r²SCAN predicts that the (01-12) surface of Sc3C (R-3m) (ending in Sc over ScC) has a local moment on the scandium atoms nearest the surface of 0.18 μB.
r²SCAN predicts that a (10-10)-oriented Ba5Ru2O10 surface (P6_3/mmc) (outermost layer half a layer of Ba4O2, subsurface 2 O) has a local moment on the ruthenium atoms nearest the surface of 1.40 μB.
r2SCAN+U predicts that the (010) surface of CaVO3 (P-1) (ending in O over VO) has a local moment on the vanadium atoms nearest the surface of 0.65 μB.
r2SCAN+U gives the (110) surface of CrVO4-type TiPO4 (Cmcm) (ending in P over O) a local moment on the titanium atoms nearest the surface of 0.00 μB.
r2SCAN+U predicts that the (001) surface of SrCo2(AsO4)2 (P-1) (ending in Sr over 2 O) has a local moment on the cobalt atoms nearest the surface of 2.51 μB.
r²SCAN gives a (110)-oriented cubic SrVO3 surface (Pm-3m) (outermost layer half a layer of O, subsurface SrVO) a local moment on the vanadium atoms nearest the surface of 0.57 μB.
r2SCAN+rVV10 gives a (01-1)-oriented C14H14CuN4O8 surface (P-1) (outermost layer H, subsurface H (out of CH), C (out of CH), O, H (out of CH), CN, C (out of CH) and CH) a local moment on the copper atoms nearest the surface of 0.66 μB.
r2SCAN+U gives a (001)-oriented Rb2CrF5 surface (Pnma) (outermost layer Rb, subsurface F) a local moment on the chromium atoms nearest the surface of 2.36 μB.
r²SCAN predicts that the (001) surface of Sc8CoCu2 (C2/m) (ending in Sc over Sc and Cu) has a local moment on the cobalt atoms nearest the surface of 0.99 μB.
r2SCAN+U gives a (11-1)-oriented LaMoO4 surface (C2/c) (outermost layer half a layer of O, subsurface Mo, O, O, La, O, O, La, O, O, Mo, 2 O and Mo) a local moment on the molybdenum atoms nearest the surface of 0.40 μB.
r2SCAN+U predicts that the (0001) surface of NiF3 (R-3) (ending in half a plane of Ni over 3 F) (remark: The electron affinity lies outside the usual range, so it may be wrong) has a local moment on the nickel atoms nearest the surface of 1.72 μB.
r²SCAN predicts that a (10-11)-oriented D019 Sc3In surface (outermost layer 2 Sc, subsurface ScIn) has a local moment on the scandium atoms nearest the surface of 0.43 μB.
r²SCAN predicts that a (100)-oriented Bi2CuO4 surface (I4cm) (outermost layer half a layer of Cu, subsurface O) has a local moment on the copper atoms nearest the surface of 0.63 μB.
r2SCAN+U predicts that a (221)-oriented LaNiB3O7 surface (Cmme) (outermost layer 2 O, subsurface B) has a local moment on the nickel atoms nearest the surface of 1.64 μB.
r²SCAN gives a (100)-oriented NiTe2 surface (Pa-3) (outermost layer Te, subsurface Ni) a local moment on the nickel atoms nearest the surface of 0.66 μB.
r²SCAN predicts that the (110) surface of TiMoN2 (P4/mmm) (ending in TiMoN2 over TiMoN2) has a local moment on the molybdenum atoms nearest the surface of 0.11 μB.